Simulation summary

Calculations on TlAgZn$_7$Be$_7$S$_{16}$ (P1) with r2SCANh yield a net moment of 0.00 μB/atom.
With r2SCAN meta-GGA, we obtain for W$_6$O$_{17}$ (P2/m) a net moment of 0.00 μB/atom.
Calculations on LaRu$_3$RhAs$_{12}$ (R-3) with r2SCAN meta-GGA yield a net moment of 0.00 μB/atom.
Calculations on ScZr3C2 (P-3m1) with r2SCAN meta-GGA (remark: the magnetic order is undecided) yield a net moment of 0.11 μB/atom.